{"compound": "rhombohedral Mn₂(SO₄)₃", "space_group": "R3̄, No. 148", "method": "r2SCAN+U", "gap slope with pressure [meV/GPa]": 0.9, "calculated gap slope with log volume [eV]": -0.04, "calculated least direct gap slope with log volume [eV]": 0.00, "log moment slope with log volume": 0.30, "hydrostatic bulk modulus [GPa]": 44.0}
{"compound": "orthorhombic lead telluride (PbTe₂)", "space_group": "Pnnm, No. 58", "method": "r2SCAN+rVV10", "gap slope with pressure [meV/GPa]": -228, "calculated gap slope with log volume [eV]": 6.57, "calculated least direct gap slope with log volume [eV]": 1.37, "hydrostatic bulk modulus [GPa]": 28.7}
{"compound": "monoclinic C₅H₄O₃", "space_group": "P2₁/c, No. 14", "method": "r2SCAN+rVV10", "gap slope with pressure [meV/GPa]": -117, "calculated gap slope with log volume [eV]": 1.62, "calculated least direct gap slope with log volume [eV]": 1.41, "hydrostatic bulk modulus [GPa]": 13.9}
{"compound": "tolovkite (IrSbS)", "space_group": "P2₁3, No. 198", "method": "r2SCAN", "gap slope with pressure [meV/GPa]": 6.4, "calculated gap slope with log volume [eV]": -0.98, "calculated least direct gap slope with log volume [eV]": -0.79, "hydrostatic bulk modulus [GPa]": 151}
{"compound": "Cu2CdSiTeS3", "space_group": "Cm", "method": "r2SCAN", "gap slope with pressure [meV/GPa]": 45.4, "calculated gap slope with log volume [eV]": -3.24, "calculated least direct gap slope with log volume [eV]": -3.22, "hydrostatic bulk modulus [GPa]": 71.4}
{"compound": "orthorhombic CsPbPO₄", "space_group": "Pnma, No. 62", "method": "r2SCAN", "gap slope with pressure [meV/GPa]": -19.7, "calculated gap slope with log volume [eV]": 0.47, "calculated least direct gap slope with log volume [eV]": -0.34, "hydrostatic bulk modulus [GPa]": 24.0}
{"compound": "monoclinic BaCoSbO₅", "space_group": "C2/c, No. 15", "method": "r2SCAN+U", "gap slope with pressure [meV/GPa]": 15.1, "calculated gap slope with log volume [eV]": -1.58, "calculated least direct gap slope with log volume [eV]": -1.54, "log moment slope with log volume": 0.04, "hydrostatic bulk modulus [GPa]": 105}
{"compound": "rhombohedral strontium titanium niobium oxide (Sr₄Ti₃Nb₂O₁₅)", "space_group": "R3̄m, No. 166", "method": "r2SCAN", "gap slope with pressure [meV/GPa]": 11.4, "calculated gap slope with log volume [eV]": -2.20, "calculated least direct gap slope with log volume [eV]": -2.25, "hydrostatic bulk modulus [GPa]": 194}
{"compound": "monoclinic strontium calcium zinc fluoride (SrCa₂ZnF₈)", "space_group": "P2/m, No. 10", "method": "r2SCAN", "gap slope with pressure [meV/GPa]": 45.3, "calculated gap slope with log volume [eV]": -3.81, "calculated least direct gap slope with log volume [eV]": -3.33, "hydrostatic bulk modulus [GPa]": 84.0}
{"compound": "rhombohedral Sr₃Y(BO₃)₃", "space_group": "R3̄, No. 148", "method": "r2SCAN", "gap slope with pressure [meV/GPa]": 114, "calculated gap slope with log volume [eV]": -6.95, "calculated least direct gap slope with log volume [eV]": -7.44, "hydrostatic bulk modulus [GPa]": 60.8}
{"compound": "monoclinic SnTe₂S₆", "space_group": "C2/m, No. 12", "method": "r2SCAN+rVV10", "gap slope with pressure [meV/GPa]": -26.0, "calculated gap slope with log volume [eV]": 0.66, "calculated least direct gap slope with log volume [eV]": 1.04, "hydrostatic bulk modulus [GPa]": 25.3}
{"compound": "Ba3InP3", "space_group": "Pnma", "method": "r2SCAN+rVV10", "gap slope with pressure [meV/GPa]": -33.8, "calculated gap slope with log volume [eV]": 1.24, "calculated least direct gap slope with log volume [eV]": 1.24, "hydrostatic bulk modulus [GPa]": 36.8}
{"compound": "triclinic MnSb₄O₁₂", "space_group": "P1, No. 1", "method": "r2SCAN+U", "gap slope with pressure [meV/GPa]": 30.1, "calculated gap slope with log volume [eV]": -3.71, "log moment slope with log volume": 0.36, "hydrostatic bulk modulus [GPa]": 123}
{"compound": "RbScO2", "space_group": "R-3m", "method": "r2SCAN", "gap slope with pressure [meV/GPa]": 9.7, "calculated gap slope with log volume [eV]": -1.03, "calculated least direct gap slope with log volume [eV]": -0.88, "hydrostatic bulk modulus [GPa]": 106}
{"compound": "triclinic magnesium indium vanadium oxide (MgIn₂VO₆)", "space_group": "P1, No. 1", "method": "r2SCAN+U", "gap slope with pressure [meV/GPa]": -10.8, "calculated gap slope with log volume [eV]": 1.66, "calculated least direct gap slope with log volume [eV]": 1.54, "log moment slope with log volume": 0.39, "hydrostatic bulk modulus [GPa]": 154}
{"compound": "rhombohedral strontium bismuth aluminum oxide (Sr₆Bi₂Al₁₂O₂₇)", "space_group": "R3, No. 146", "method": "r2SCAN", "gap slope with pressure [meV/GPa]": 20.3, "calculated gap slope with log volume [eV]": -1.82, "calculated least direct gap slope with log volume [eV]": -1.75, "hydrostatic bulk modulus [GPa]": 89.8}